Calculated properties

Calculations on a Zn atom (neighbours O at 1.87, 1.90 and 1.94 Å; nearest metal Ga at 3.12 Å; 3.5 Å from the defect) at interstitial H (charge +1; as a hydroxyl; nearest metals Zn at 2.5 Å, In at 2.7 Å, Ga at 3.2 Å, Ga at 3.4 Å and Zn at 3.5 Å) in reduced-density amorphous InGaZnO₄ (ρ = 5.24 g cm⁻³) with LAK ΔSCF on r2SCAN geometries (remark: not checked against measurements; a learned potential made the glass; without the cell's charged background, about 0.2 eV higher per unit of positive charge) yield a Zn 2p core-level binding energy shift relative to the Zn average in the defect-free film of 0.96 eV.
With transition-state theory on r2SCAN+rVV10, we obtain for the reaction O-Co(C5H5)* + H2O → O-Co(OH)* + CpH (co-reactant's ligand exchange; following O-H* + CoCp2 → O-Co(C5H5)* + CpH; the grafted Co is bonded to one O and one OH of the surface) on α-cristobalite SiO2(101) with 4.9 single silanols per nm² (1.63 nm² cell) (remark: this method missed its lab check on barriers; a spin crossing wasn't calculated; the products lie above the transition state; the reference surface isn't in its lowest form; the reference surface relaxed to a lower form) a common logarithm of the barrier-crossing frequency per free site, in s⁻¹, from the gas at 1 Torr and 100 °C of -1.2, a common logarithm of the barrier-crossing frequency per free site, in s⁻¹, from the gas at 1 Torr and 200 °C of -0.6, a common logarithm of the barrier-crossing frequency per free site, in s⁻¹, from the gas at 1 Torr and 300 °C of -0.2 and a common logarithm of the barrier-crossing frequency per free site, in s⁻¹, from the gas at 1 Torr and 400 °C of 0.1.